DFT results

With GGA-PBEsol, we obtain for NiPd3Te6 (Cm) (on the lattice of Pd3PtTe6) a mean density of states in a window of roughly ±0.2 eV centred on E_F of 0.446 states/eV per atom.